Calculated properties

1. vanadium diselenide (VSe₂) (P6₃/mmc), in the VS₂ lattice: rVV10 lowest Γ-point phonon frequency excluding acoustic modes (imaginary reported as negative) 38.55 1/cm